DFT results

* rhombohedral AsClMg₂ in R3m: PET-OMAD-S+D3(BJ) (machine-learned potential) (remark: doubtful: it relaxed to a cell whose proportions differ from the given one's by over 8%) ΔE_f -0.8 eV atom⁻¹
* trigonal Al₂C₄Nb₃Ti₃ in P3m1: SevenNet-l3i5 (machine-learned potential) ΔE_f -0.7 eV atom⁻¹
* orthorhombic B₇InN₇P in Imm2: LDA ΔE_f -0.1 eV atom⁻¹
* ReSSe, two-dimensional structure: PET-OMAD-S (machine-learned potential) ΔE_f -0.4 eV atom⁻¹
* CaBe2Ge2-type As₂Pt₂Sr: PET-OMat-S (machine-learned potential) ΔE_f -0.8 eV atom⁻¹
* tetragonal AlCoCuIn in P4mm: PET-OMat-S (machine-learned potential) ΔE_f -0.1 eV atom⁻¹
* tetragonal Co₂Fe₂NiPt in P4mm: PBEsol (remark: doubtful: it includes the strain energy of another functional's geometry) ΔE_f 0.0 eV atom⁻¹
* cubic Br₆Cs₂Se in Fm-3m: PBE ΔE_f -1.1 eV atom⁻¹
* rhombohedral Ga₂In₅Sb₇ in R3m: MACE-MPA-0 (machine-learned potential) ΔE_f -0.1 eV atom⁻¹
* hexagonal ReS₂Se₂Sn in P-6m2: PBE+D3(BJ) ΔE_f -0.2 eV atom⁻¹
* trigonal Co₃Si₄Ti₂ in P-3m1: LDA (remark: doubtful: it includes the strain energy of another functional's geometry) ΔE_f -0.5 eV atom⁻¹
* K3Cl2Br in I4/mmm: PBE ΔE_f -1.9 eV atom⁻¹
* Pb2CGe in R3m: LAK (remark: doubtful: it includes the strain energy of another functional's geometry) ΔE_f 1.0 eV atom⁻¹
* tetragonal CoMnPt₆ in P4/mmm: MACE-MPA-0 (machine-learned potential) ΔE_f -0.2 eV atom⁻¹
* trigonal C₂GeSi₃ in P3m1: LDA (remark: doubtful: it includes the strain energy of another functional's geometry) ΔE_f 0.2 eV atom⁻¹
* orthorhombic ClFHTl in Ima2: PBEsol ΔE_f -1.3 eV atom⁻¹